Computed values

r2SCAN meta-GGA gives Rh3Sn [P63/mmc] a cell parameter a of 5.593 Å and a lattice parameter c of 4.464 Å.
vdW-DF-C09 predicts that the (11-20) surface plane of CoNi2Pd [#187] (film 7.7 angstroms in thickness) has a total magnetic moment per atom of 0.87 μB/atom.
GGA-PBEsol predicts that a (100) film of CuFeSb (about 8 Å thick) has a total magnetic moment per atom of 0.76 μB/atom.
r²SCAN+rVV10 predicts that TiVNi2Si4 [I4/mmm] has a density of states within about 0.4 eV of the Fermi energy of 0.572 states/eV per atom.
DFT-LDA gives the (100) surface plane of Pt2ScZn [#119] (film 3.8 angstroms in thickness) a calculated band-gap energy of 0.00 eV.
r2SCAN meta-GGA gives CuPt3 [#123] a cell parameter a of 2.738 Å, a lattice parameter c of 7.677 Å, a mass density of 18.71 g/cm³, an average distance from each atom to its closest neighbor of 2.669 Å and a shortest interatomic distance of 2.646 Å.
vdW-DF3-opt1 gives the (0001) surface plane of hexagonal H3O3Y [#176] (film 8.7 angstroms in thickness) a calculated lowest direct bandgap of 3.843 eV.
GGA-PBEsol gives the (0001) surface plane of LuO3Y [#148] (film 19.8 angstroms in thickness) a surface energy of 1.52 J/m2.